DFT results

CeAu2Sn2 in I4/mmm; PBEsol; formation energy -0.44 eV per atom
C1 Si9 Sn4 in Cm; PET-MAD-S 1.6 (machine-learned potential); formation energy 0.27 eV per atom
Sc$_3$IrCu$_2$Al$_3$ intermetallic in P-62m; PBEsol; formation energy -0.60 eV per atom
Co2NiPd in P4/nmm; HSE06 (remark: doubtful: it includes the strain energy of another functional's geometry); formation energy -0.12 eV per atom
titanium platinum silicide TiPtSi in Pnma; r2SCAN+rVV10; formation energy -1.09 eV per atom
W$_5$Cu intermetallic in C2/m; HSE06; formation energy 0.47 eV per atom
B4 N3 P1 in Amm2; SCAN (remark: doubtful: it includes the strain energy of another functional's geometry); formation energy -0.62 eV per atom
Lu$_2$CoGa$_8$ intermetallic in P4/mmm; r2SCAN; formation energy -0.47 eV per atom
Ti6MoCu in Pmmm; HSE06; formation energy 0.02 eV per atom
barium strontium mercury germanide BaSrHgGe in P-43m; AM05 (remark: doubtful: it includes the strain energy of another functional's geometry); formation energy -0.55 eV per atom
barium bismuth selenide BaBiSe$_3$ in P-1; BEEF-vdW (remark: doubtful: it includes the strain energy of another functional's geometry); formation energy -0.90 eV per atom
calcium bismuth oxide Ca$_3$BiO$_6$ in R-3; r2SCAN; formation energy -2.23 eV per atom
NiGeO2 in P4/nmm; LDA; formation energy -1.06 eV per atom
zirconium titanium tin selenide ZrTiSnSe$_6$ in P3m1; rev-vdW-DF2; formation energy -0.93 eV per atom
lithium cadmium gallium selenide LiCd$_2$GaSe$_4$ in I-42m; vdW-DF-C09; formation energy -0.74 eV per atom
Ti$_2$Ag$_3$ intermetallic in I4/mmm; revTPSS (remark: doubtful: it includes the strain energy of another functional's geometry); formation energy 0.09 eV per atom
hafnium tungsten nitride HfW$_3$N$_2$ in P4mm; optB86b-vdW (remark: doubtful: it includes the strain energy of another functional's geometry); formation energy -0.72 eV per atom
Cd1 Se1 Te1 Zn1 in Cc; PET-OMAD-S (machine-learned potential); formation energy -0.49 eV per atom
Au$_2$NiSn intermetallic in P4/mmm; optB86b-vdW; formation energy -0.02 eV per atom
BaGe$_2$ (barium digermanide) in P-3m1; WC; formation energy -0.66 eV per atom
S2 Sb2 Te1 in I4/mmm; PBEsol; formation energy -0.06 eV per atom
GaIn3P3As in Pm; PET-OMat-S (machine-learned potential); formation energy -0.25 eV per atom
barium silver aluminum fluoride BaAgAlF$_6$ in P312; PBEsol; formation energy -3.04 eV per atom
Ag1 F2 H1 in R-3m; LDA; formation energy -1.37 eV per atom
C$_{14}$H$_{10}$N$_4$O$_4$ in P-1; r2SCAN+D3(BJ); formation energy -0.23 eV per atom
Li3VSSe3 in R3m; HSE06; formation energy -1.13 eV per atom
Mg$_4$RuAg$_3$ intermetallic in P4/mmm; r2SCAN; formation energy -0.11 eV per atom
C1 N2 Ti3 W1 in Imm2; revTPSS (remark: doubtful: it includes the strain energy of another functional's geometry); formation energy -1.14 eV per atom
niobium cobalt phosphide Nb$_4$CoP in P4/mcc; optB88-vdW; formation energy -0.42 eV per atom
barium titanium phosphide BaTiP$_2$ in P4/nmm; HSE06 (remark: doubtful: it includes the strain energy of another functional's geometry); formation energy -1.18 eV per atom
B5 Ga3 N5 P3 in P3m1; MACE-MPA-0 (machine-learned potential) (remark: doubtful: it includes the strain energy of another functional's geometry); formation energy 0.03 eV per atom
Pt2 S2 Se4 Zr1 in P3m1; rev-vdW-DF2; formation energy -0.77 eV per atom